## reaction Ta(N(CH3)2)2(NH)* → Ta(HN(CH3)2)(N(CH3)2)N* on N-terminated ε-TaN(10-11)
harmonic transition-state theory on RPBE//rev-vdW-DF2 results
200 °C forward rate constant, log10(k/s⁻¹): -2.4
300 °C forward rate constant, log10(k/s⁻¹): 0.3
400 °C forward rate constant, log10(k/s⁻¹): 2.2
decadic logarithm of the backward rate coefficient in s⁻¹ at 300 °C: 7.1

## loss of one H atom from adsorbed Mo(CH₂CHCHCH₂)₂ to the Mo(110) surface, leaving Mo(CH₂CHCHCH₂)(CH₂CHCCH₂)* and H*
harmonic transition-state theory on RPBE//rev-vdW-DF2 results
remark: the barrier may be far too high, as the path may not begin at the reactant's lowest pose
200 °C forward rate constant, log10(k/s⁻¹): 5.2
300 °C forward rate constant, log10(k/s⁻¹): 6.6
400 °C forward rate constant, log10(k/s⁻¹): 7.6
log10 of the reverse rate constant in s⁻¹ at 300 °C, per site at unit coverages: 4.1

## the reaction H2O* → OH* + H* on Co/Si-terminated CoSi(100)
harmonic transition-state theory on RPBE//rev-vdW-DF2 results
200 °C forward rate constant, log10(k/s⁻¹): 4.2
300 °C forward rate constant, log10(k/s⁻¹): 5.6
400 °C forward rate constant, log10(k/s⁻¹): 6.6
log10 of the reverse rate constant in s⁻¹ at 300 °C, per site at unit coverages: 2.4
log10 of the reactive sticking coefficient at 300 °C: -7.8

## the reaction COOH* → CO2* + H* on Si-terminated C49-TiSi2(021) (axes a < c < b)
harmonic transition-state theory on rev-vdW-DF2 results
remark: this method missed its lab check on barriers
200 °C forward rate constant, log10(k/s⁻¹): 6.8
300 °C forward rate constant, log10(k/s⁻¹): 7.8
400 °C forward rate constant, log10(k/s⁻¹): 8.5
log10 of the reverse rate constant in s⁻¹ at 300 °C, per site at unit coverages: 5.3

## the reaction CHC(C)O* → CC(C)O* + H* on Ru(10-15)
harmonic transition-state theory on rev-vdW-DF2 results
remark: this method missed its lab check on barriers
200 °C forward rate constant, log10(k/s⁻¹): 7.6
300 °C forward rate constant, log10(k/s⁻¹): 8.6
400 °C forward rate constant, log10(k/s⁻¹): 9.4
log10 of the reverse rate constant in s⁻¹ at 300 °C, per site at unit coverages: 7.6

## the reaction CH2NH* → CHNH* + H* on Si-terminated IrSi(011) (axes b < a < c)
harmonic transition-state theory on rev-vdW-DF2 results
remark: this method missed its lab check on barriers
200 °C forward rate constant, log10(k/s⁻¹): 10.2
300 °C forward rate constant, log10(k/s⁻¹): 10.7
400 °C forward rate constant, log10(k/s⁻¹): 11.1
log10 of the reverse rate constant in s⁻¹ at 300 °C, per site at unit coverages: 7.5
log10 of the reactive sticking coefficient at 300 °C: 0.0

## SiHCH₃* dissociation into CH₃* and SiH* on Ni(111)
harmonic transition-state theory on RPBE//rev-vdW-DF2 results
200 °C forward rate constant, log10(k/s⁻¹): -0.4
300 °C forward rate constant, log10(k/s⁻¹): 1.8
400 °C forward rate constant, log10(k/s⁻¹): 3.4
log10 of the reverse rate constant in s⁻¹ at 300 °C, per site at unit coverages: 8.7

## dissociation of adsorbed SiCl₂N(CH₃)₂ into SiClN(CH₃)₂* and Cl* on Si-terminated CoSi₂(111)
harmonic transition-state theory on RPBE//rev-vdW-DF2 results
200 °C forward rate constant, log10(k/s⁻¹): 7.2
300 °C forward rate constant, log10(k/s⁻¹): 8.3
400 °C forward rate constant, log10(k/s⁻¹): 9.0
log10 of the reverse rate constant in s⁻¹ at 300 °C, per site at unit coverages: 10.5